Compound	Functional	Remark	Decadic logarithm of the sheet penetration rate (s⁻¹ per opening, from free gas at 1 bar, 25 °C)	Decadic logarithm of the sheet penetration rate (s⁻¹ per opening, from free gas at 1 bar, 400 °C)
one HF molecule on free-standing graphene with a divacancy whose 4 rim atoms are replaced by O	transition-state theory on RPBE-D3(0) on r2SCAN+rVV10 geometries	not checked against measurements; rough, by a factor of ten or more; no tunnelling	-52.5	-20.7
complex of one H2O molecule with a free-standing hexagonal BN monolayer whose pore (one missing six-atom ring) is lined by 6 H atoms, one per rim atom	transition-state theory on HSE06-D3(BJ) on r2SCAN+rVV10 geometries	not checked against measurements; rough, by a factor of ten or more; no tunnelling	-11.1	-2.0